Calculated properties

Hf4Co2Cu in R-3m | WC | mean atomic volume: 17.0 Å³/atom